First-principles data

r2SCAN+rVV10 predicts that the (11-20) surface of Nb4NiInC2 in P-6m2 (6.2 Å film) has a surface energy per unit area of 2.59 J/m^2.

HSE06 hybrid DFT gives the (11-20) surface of CoCu3Al6 in P3m1 (6.1 Å film) (remark: doubtful: it includes the strain energy of another functional's geometry) a surface energy per unit area of 1.45 J/m^2.

HSE06 hybrid DFT predicts that the (010) BaSn2Te3 surface in P-1, triclinic (d_slab = 14.0 Å) has a calculated E_gap of 1.21 eV.

DFT (PBEsol) gives a neutral Nb vacancy in TaNb2Mo2Si10 in Fmmm, orthorhombic (simulation box of 45 atoms) a DOS near EF (about ±0.4 eV) of 0.346 states/eV per atom.

DFT-LDA gives ordered CsK0.5Rb0.5Te3 in Cm, monoclinic (remark: doubtful: it includes the strain energy of another functional's geometry) a ΔHf of -0.70 eV per atom.

HSEsol predicts that Fe2Pt6Ni in Fmmm, orthorhombic has a magnetic moment per atom of 1.16 μB per atom.

DFT (PBEsol) gives a neutral interstitial C atom in TiTaCu in P4/nmm, tetragonal (simulation box of 24 atoms) a DOS near EF (about ±0.4 eV) of 0.830 states/eV per atom.

HSE06 hybrid DFT gives the (001) FePdNi3 surface in P-1, triclinic (d_slab = 10.7 Å) a calculated E_gap of 0.00 eV.

r2SCAN meta-GGA gives the (110) surface of V4Cr5 in I4/mmm (18.3 Å film) a workfunction of 4.89 eV.

DFT-LDA gives the (10-10) surface of Y3PtIn5 in P-62m (12.8 Å film) a DOS near EF (about ±0.2 eV) of 0.540 states/eV per atom.

HSE12 gives the (11-20) CoAg surface in P3m1, trigonal (d_slab = 6.7 Å) (remark: doubtful: the cells may be in different spin or electronic states, so their differences needn't come from the stated change) a DOS near EF (about ±0.2 eV) of 0.195 states/eV per atom, a spin polarisation in the vicinity of the Fermi level of 6.45 % and a maximum site-projected spin moment of 2.274 μB.

PBEsol+DMFT predicts that Ti substituting for V in VPt3 in Pm-3m (1 in 8) has a long-time d-shell moment in the paramagnet (maximum over sites) of 1.347 μB and a largest instantaneous d-shell magnetic moment of 2.201 μB.

r2SCAN meta-GGA gives O incorporated on the F sublattice (next to 1 Ca and 2 V) in CaVF4 in I41md, tetragonal (substitution level 1/16) a calculated gap between the highest occupied and lowest unoccupied levels of 0.629 eV.

MACE-MPA-0 (machine-learned potential) predicts that Zn incorporated on the Ga sublattice in Cu2MnGaSe4 in I-42m, tetragonal (substitution level 1/4) has a substitution energy of 0.43 eV.

r2SCAN meta-GGA gives Ga substituting for Hg in Ag3Hg in Pm-3m (1 in 8) a DOS near EF (about ±0.4 eV) of 0.264 states/eV per atom.

r2SCAN meta-GGA predicts that Zr4C2NO in Cmmm, orthorhombic has a bulk elastic modulus of 234 GPa.

HSE06 hybrid DFT gives the (100) HfTiZnGa surface in I-4m2, tetragonal (d_slab = 4.1 Å) a DOS near EF (about ±0.2 eV) of 1.059 states/eV per atom.

r2SCAN meta-GGA gives a (100) film of CuFeSb (about 8 Å thick, with Au for the outermost Cu) a workfunction of 4.64 eV.

r2SCAN meta-GGA predicts that the (001) YIrGa surface in Pnma, orthorhombic (d_slab = 15.4 Å) has an average nearest-neighbour interatomic distance of 2.644 Å, a film thickness (nucleus to nucleus) of 14.25 Å and a separation of the closest pair of atoms of 2.528 Å.

r2SCAN meta-GGA predicts that the (101) PtPd2Al surface in I4/mcm, tetragonal (d_slab = 11.1 Å) has a surface energy per unit area of 1.61 J/m^2.

HSE06 hybrid DFT predicts that CaCdZnNAs in P21/m, monoclinic (remark: doubtful: the cells may differ in a second way, such as a distortion that only some of them made, so their differences needn't come from the stated change) has a calculated E_gap of 0.32 eV.

r2SCAN+SOC gives the (100) PtZn3 surface in I4/mmm, tetragonal (d_slab = 3.7 Å) (remark: doubtful) a DOS near EF (about ±0.2 eV) of 0.325 states/eV per atom.

vdW-DF-cx gives the (11-20) SrTiSn3 surface in P63/mmc, hexagonal (d_slab = 10.4 Å) a workfunction of 3.89 eV.

r2SCAN meta-GGA gives ordered Ag3PTe0.5S3.5 in Pm, monoclinic a mixing enthalpy with respect to Pmn21 Ag3PS4 and Pmn21 Ag3PTe4 of 17.31 meV/atom.

DFT (PBEsol) gives Ag incorporated on the Nb sublattice (5-fold site) in BaNb4O6 in P4/mmm, tetragonal (substitution level 1/16) a DOS near EF (about ±0.4 eV) of 0.246 states/eV per atom.

mBEEF gives the (110) TiW3 surface in Fm-3m, cubic (d_slab = 4.4 Å) a DOS near EF (about ±0.2 eV) of 1.095 states/eV per atom.

r2SCAN meta-GGA gives neutral Zr on the Ta site in ZrTaIr6 in P4/mmm, tetragonal (simulation box of 32 atoms) an average outward displacement of the defect's nearest neighbors of 0.033 Å and a maximum host-atom displacement of 0.035 Å.

HLE17 gives Fe incorporated on the Mo sublattice (site 4 of 4) in ordered MoS1.5Te0.5 in Pmm2, orthorhombic (substitution level 1/8) (remark: doubtful: the moment doesn't fit the electron count, so bands are partly filled on this k-mesh) a total magnetization of the cell of 2.292 μB and a maximum site-projected spin moment of 2.831 μB.

HSE06 hybrid DFT predicts that Pt16Au2Ag9 in Cm, monoclinic (middle dopant–dopant configuration) has a DOS near EF (about ±0.4 eV) of 0.596 states/eV per atom.

r2SCAN+SOC gives As incorporated on the Ge sublattice (next to 4 Ir and 2 Pt) in Ir3PtGe4 in Pm, monoclinic (substitution level 1/16) a DOS near EF (about ±0.4 eV) of 0.309 states/eV per atom.

HSE06 hybrid DFT predicts that the (010) V3S4 surface in C2/m, monoclinic (d_slab = 6.4 Å) (remark: not the ground state) has a magnetic moment per atom of 1.00 μB per atom.

rVV10 predicts that a sheet of WSnS4 in Cm (1 layer) has a ΔHf of -0.32 eV per atom.